First-principles data

We ran r2SCAN+rVV10 on the band of the O-C stretch of CH3 bonded to O (mixed with the Hf-O stretch of O bonded to C and Hf; the highest in wavenumber of 3 such; one mode per cell) at the reacting site before the step O-Hf(OMe)3* + H2S → O-Hf(OMe)2(SH)* + MeOH (earlier: Hf(OMe)4 monomer binds at O-H and loses OMe as MeOH) on α-cristobalite SiO2(101) with 4.9 single silanols per nm² (1.6 nm² cell) (remark: not checked against measurements) and found that its per-cell infrared absorption intensity for light polarized normal to the surface is 160 km/mol.